{"formula": "orthorhombic InB₂P₃", "sg": "Cmcm, #63", "xc": "DFT (PBEsol)", "volume [Å3/atom]": 18.6}
{"formula": "tetragonal Pt₃Sb", "sg": "I4/mmm, #139", "case": "+1.5% shear strain between [100] and [001]", "xc": "DFT (PBEsol)", "energy relative to the unstrained structure [meV per atom]": 0.661, "shear stress τ [GPa]": 0.842}
{"formula": "trigonal Mg₃Bi₂", "xc": "LAK", "formation energy from the elements [eV/atom]": -0.11, "measured": "formation enthalpy = -36.5 kcal/mol, or -0.317 eV/atom"}
{"formula": "tetragonal Ba₂SnTiO₆", "sg": "P4/mmm, #123", "case": "-1% biaxial strain in the (001) plane", "xc": "PET-MAD-S 1.6 (machine-learned potential)", "energy relative to the unstrained structure [meV per atom]": 2.843, "average in-plane stress (tensile positive) [GPa]": -3.438}
{"formula": "CaCoNiP2", "sg": "I-4m2", "case": "+1.2% uniaxial strain along [001]", "xc": "CHGNet 0.3.0 (machine-learned potential)", "energy relative to the unstrained structure [meV per atom]": 0.354, "stress along the uniaxial loading direction (positive for tension) [GPa]": 0.519}
{"formula": "tetragonal Sr₂PbTi₃O₉", "sg": "P4/mmm, #123", "case": "at 16 GPa", "xc": "hybrid DFT (HSE06)", "calculated electronic band gap [eV]": 3.15}
{"formula": "rhombohedral LaAgO₂", "sg": "R3̄m, #166", "case": "at 2.5 GPa", "xc": "DFT (LDA)", "volume [Å3/atom]": 18.3}
{"formula": "trigonal W₃NbS₄Te₄", "sg": "P3m1, #156", "xc": "PBE+D3(BJ)", "length of lattice vector a [Å]": 3.349, "cell length c [Å]": 25.55, "theoretical density [g/cm3]": 8.585, "mean nearest-neighbour distance [Å]": 2.533}
{"formula": "tetragonal CuO", "sg": "P4₂/mmc, #131", "case": "+1.2% biaxial strain in the (001) plane", "xc": "DFT (PBE)", "electronic density of states near the Fermi level (within about 0.2 eV) [states/eV per atom]": 0.542, "mean carrier speed at the Fermi energy [10⁵ m/s]": 3.050}
{"formula": "TaP", "sg": "I41md", "case": "-4.5% uniaxial strain along [100]", "xc": "DFT (r2SCAN)", "energy relative to the unstrained structure [meV per atom]": 29.61, "stress along the uniaxial loading direction (positive for tension) [GPa]": -13.85}
{"formula": "TlHF2", "sg": "P4/mmm", "case": "on the lattice of InHF2", "xc": "DFT (PBEsol)", "electronic density of states near the Fermi level (within about 0.2 eV) [states/eV per atom]": 0.076}
{"formula": "trigonal TaCoTi", "sg": "P3m1, #156", "xc": "DFT (PBE)", "formation energy from the elements [eV/atom]": 0.05}